Computed values

Compound  Space group  System  Theory  Result
InAuMg  F4̄3m, cubic  fixed MgPtIn cell  hybrid DFT (HSE06)  density of states within about 0.2 eV of the Fermi level 0.310 states/eV per atom; mean Fermi velocity 13.50 10⁵ m/s
Ti₂LaKO₆  C2/m, monoclinic  under uniaxial strain of +2% in the [010] direction  DFT-PBEsol  lowest optical phonon at the zone centre (negative if imaginary) 27.62 cm⁻¹; mean electronic relative permittivity 3.746; long-wavelength refractive index (mean over directions) 1.935